tetragonal LaAg2Al2 (I4/mmm), Pb-on-Ag substitution, site fraction 1/10; DFT-r2SCAN; density of states within about 0.4 eV of the Fermi level 0.490 states/eV per atom
monoclinic Hf3Pd4Ge2Si2 (C2/m), neutral O interstitial defect, 33-atom supercell; optB88-vdW; density of states within about 0.4 eV of the Fermi level 0.348 states/eV per atom
tetragonal Ta4FeP (P4/mcc), neutral Fe monovacancy, 24-atom supercell; HSE12; density of states within about 0.4 eV of the Fermi level 0.455 states/eV per atom
LiCo2O4 (Fd-3m); DFT (LDA); density of states within about 0.4 eV of the Fermi level 0.808 states/eV per atom; spin polarisation near the Fermi level -48.09 %; largest spin moment on one atom 0.416 μB
tetragonal Cr2B (I4/mcm), Mo-on-Cr substitution, site fraction 1/16; vdW-DF2; density of states within about 0.4 eV of the Fermi level 0.898 states/eV per atom
HfZr3Bi4 (Pmmn), Sc substituting for Hf, 1 in 4; DFT-PBEsol; density of states within about 0.4 eV of the Fermi level 0.598 states/eV per atom
tetragonal Ir2RhPt (P4/mmm); BEEF-vdW; density of states within about 0.4 eV of the Fermi level 1.350 states/eV per atom
trigonal Y3PdNiCuAl3 (P3); vdW-DF-cx; density of states within about 0.4 eV of the Fermi level 0.701 states/eV per atom
tetragonal Sr2Au4AlSn3 (P-4m2), neutral Au monovacancy (site 2 of 3), 30-atom supercell; DFT-PBEsol; density of states within about 0.4 eV of the Fermi level 0.435 states/eV per atom
1T-VS2; HSE06+D3(BJ); density of states within about 0.4 eV of the Fermi level 0.058 states/eV per atom; spin polarisation near the Fermi level 40.66 %; largest spin moment on one atom 1.137 μB
orthorhombic BaCo2Ga3 (Cmcm); MS-PBEl; density of states within about 0.4 eV of the Fermi level 0.700 states/eV per atom
VO2(R); DFT-PBEsol; density of states within about 0.4 eV of the Fermi level 0.541 states/eV per atom; spin polarisation near the Fermi level 69.59 %; largest spin moment on one atom 0.861 μB